{"formula": "CrFe4Pd", "sg": "F-43m", "xc": "GGA-PBEsol", "remark": "doubtful", "average volume per atom [A^3/atom]": 12}